First-principles data

Within r2SCAN+U, FeBaKO$_3$(001) surface [Cmce, orthorhombic] (O-terminated, with Ba beneath) is found to have a perpendicular relaxation of the outermost oxygen atoms away from the slab's central plane of -0.13 angstrom.
EuSi$_6$(001) surface [Cmcm, orthorhombic] (terminated by half a plane of Eu, with Si beneath) was studied in r²SCAN, where its perpendicular relaxation of the outermost europium atoms away from the slab's central plane equals -0.29 angstrom.
Within r²SCAN, ordered Ge$_{0.5}$Si$_{0.5}$S$_2$(001) surface [I$\bar{4}$, tetragonal] (terminated by half a plane of Ge, with 2 S beneath) is found to have a perpendicular relaxation of the outermost germanium atoms away from the slab's central plane of -0.80 angstrom.
Within r²SCAN, RhScLa$_2$O$_6$(010) surface [P2$_1$/c, monoclinic] (terminated by 2 O, with La beneath) is found to have a perpendicular relaxation of the outermost oxygen atoms away from the slab's central plane of -0.28 angstrom.